First-principles data

Formula; Symmetry; System; Functional; Remark; Result; expt.
monoclinic Ni5PtB6; Cm, No. 8; -; r²SCAN; -; "DOS near EF (about ±0.4 eV) 0.274 states/eV per atom; frequency of the highest optical mode at Γ in the computed cell 780.1 cm-1; mixing energy relative to PtB and NiB in the R-3m structure -7.266 meV per atom"; -
cubic TiMnCoSn; F-43m, No. 216; -1.5% biaxial strain in the (001) plane; r2SCAN-L; -; "DOS near EF (about ±0.2 eV) 0.164 states/eV per atom; mean carrier speed at the Fermi energy 1.413 10⁵ m/s; strain-induced change in total energy 7.293 meV per atom; avg. in-plane stress (+ = tension) -5.469 GPa"; -
Cs2KOI; P4/mmm; -; SevenNet-l3i5 (machine-learned potential); -; "C44 9.86 GPa; Poisson's ratio from the Hill-averaged bulk and shear moduli 0.280; polycrystalline longitudinal sound velocity 2.774 km s⁻¹; polycrystalline shear wave velocity 1.532 km s⁻¹; Debye temperature from elastic constants 150.0 K"; -
tetragonal NbRu2RhAl2; P4mm, No. 99; -; SOGGA; -; DOS near EF (about ±0.2 eV) 0.497 states/eV per atom; -
tetragonal RbMg4Sb3; P4/mmm, No. 123; at 2 GPa; r²SCAN; -; calculated band gap 0.98 eV; -
RuCu2Ag; F-43m; -; LDA; -; average volume per atom 13.1 Å3/atom; -
tetragonal YZrIr2Al; I-4m2, No. 119; -; mBEEF; -; average volume per atom 19.5 Å3/atom; -
monoclinic NbWS4; P2/m, No. 10; -; HSE06; -; DOS near EF (about ±0.2 eV) 0.406 states/eV per atom; -
brannerite-type copper metavanadate; C2/m, No. 12; -; r²SCAN; -; "cell length b 3.502 Å; mean Cu-site bond distance (CN = 6) 2.101 Å"; -
orthorhombic Sc3SnTe2; Immm, No. 71; -; SCAN; doubtful: it includes the strain energy of another functional's geometry; E_form -1.10 eV atom⁻¹; -
rhombohedral Cd4ZnSe2Te3; R3m, No. 160; -; r²SCAN; -; average electron effective mass 0.10 m_e; -
Ir2In2B; Immm; -; PBEsol; -; Debye temperature from elastic constants 307.8 K; -
monoclinic Ba2Cu2Cd2S5; C2/m, No. 12; -; mBEEF; doubtful: it includes the strain energy of another functional's geometry; E_form -1.18 eV atom⁻¹; -
monoclinic BaSrTiTe2Se2; P21, No. 4; -; PET-OMat-S (machine-learned potential); -; average volume per atom 35.2 Å3/atom; -
CaCuO2; P4/mmm; -1.6% biaxial strain in the (110) plane; HSE06; -; calculated band gap 0.00 eV; unstrained CaCuO2 (P4/mmm): band gap = 1.5 eV
Ta3Rh5; Cmmm; +1.6% biaxial strain in the (001) plane, other dimensions held; PBEsol; without LO-TO splitting; highest-frequency Γ mode without LO–TO splitting 197 cm-1; -
Hf4AlC2Se; P-6m2; -; PET-OMAD-S (machine-learned potential); without LO-TO splitting; highest-frequency Γ mode without LO–TO splitting 592 cm-1; -
trigonal As (arsenic); P-3m1, No. 164; -; optPBE-vdW; -; "DOS near EF (about ±0.4 eV) 0.123 states/eV per atom; frequency of the highest optical mode at Γ in the computed cell 288.9 cm-1"; -
monoclinic BaN2 (barium pernitride); C2/c, No. 15; -; HSE06; -; E_form -0.40 eV atom⁻¹; formation enthalpy = -172 kJ/mol
cubic NiAl2; Fm-3m, No. 225; -; r²SCAN; -; average volume per atom 14.9 Å3/atom; -
tetragonal Pt2InSn; P4/mmm, No. 123; -; LDA; without LO-TO splitting; highest-frequency Γ mode without LO–TO splitting 167 cm-1; -
orthorhombic LiAsCO; Cmcm, No. 63; -; rVV10; -; B0 24 GPa; -
tetragonal Si7Sn; I-42m, No. 121; -; HSE06; -; calculated Eg (direct) 1.190 eV; -
Sr2AuAs; R3m; -; PBEsol; doubtful: the gap is so narrow that the bands may be inverted; reciprocal of the direction-averaged inverse hole effective mass 1.278 m_e; -